Calculated properties

At the PBE level, PtNi3Ge2Si2 in Pm (-1% biaxial strain in the (001) plane) shows a volume of 14 Å^3/atom.